Simulation summary

Crystal, System, Theory, Calculated band gap [eV], measured
titanium(III) nitride, +1% isotropic strain within the (001) plane, PBE, 0.00, "unstrained TiN (rock-salt (B1), Fm-3m): band gap = 0 eV (a metal, no gap)"